Calculated properties

Task: estimate the PBEsol result for Sc2Al3P3S3 (Pmm2) (remark: doubtful).
Answer: reciprocal of the direction-averaged inverse hole effective mass 0.516 m_e